DFT results

## Sc$_2$Rh$_4$Pt$_2$B [#139]
r2SCAN+SOC results
remark: doubtful: it includes the strain energy of another functional's geometry
E$_{form}$: -0.9 eV atom⁻¹

## AgInSe$_2$O$_8$ [#12]
HSE06 results
E$_{form}$: -0.8 eV atom⁻¹